First-principles data

* TiO2:Mg,H (rutile, 1 Mg_Ti + 2 H_i in 8 f.u.), lowest-energy ordering found, stress-free Cm structure, ideal rutile setting with a ≤ b, clamped single-domain response at 0 K: r2SCAN+rVV10 with PBEsol's Born charges and ε∞ (remark: this method missed its lab check; undoped rutile TiO2 comes out much too soft) effective k value along c over ±1 MV/cm 88.8, induced polarization along c at 1 MV/cm 7.77 μC/cm², stored energy density at 1 MV/cm along the c axis 3.85 J/cm³
* r-TiO2 (rutile phase), (101) film strained 25% of the way to the lattice of RhO2, space group P21/c, the ideal rutile cell's axes, single domain at 0 K and fixed strain: LDA (remark: the same calculation in r2SCAN+rVV10 missed its lab check; undoped rutile TiO2 comes out much too soft) out-of-plane dielectric constant between fields of ±1 MV/cm 231, change in out-of-plane polarization from 0 to 1 MV/cm 20.33 μC/cm², energy-storage density W at 1 MV/cm normal to the film 9.25 J/cm³
* perovskite-type SrTiO3 with 1 Mg on the Ti sublattice and 1 vacancy on the O sublattice per 8 formula units, most stable configuration found, fully relaxed, Pm symmetry, pseudocubic a ≤ b ≤ c, clamped single-domain values at 0 K: LDA (remark: the same calculation in r2SCAN+rVV10 missed its lab check; the cell is polar, so this may be a frozen ferroelectric's response; omits the quantum motion that keeps real SrTiO3 non-polar) effective k value along c over ±1 MV/cm 113, induced polarization along c at 1 MV/cm 9.93 μC/cm², stored energy density at 1 MV/cm along the c axis 4.29 J/cm³
* anatase TiO2 with 1 Ti replaced by Sn in a supercell of 16 formula units, stress-free, space group P-4m2, the ideal anatase cell's axes a ≤ b, single domain at 0 K and fixed strain: LDA (remark: the same calculation in r2SCAN+rVV10 missed its lab check) secant permittivity along b between ±1 MV/cm 50.8, change in polarization along b on applying 1 MV/cm 4.41 μC/cm², energy-storage density W at E = 1 MV/cm (E ∥ b) 2.20 J/cm³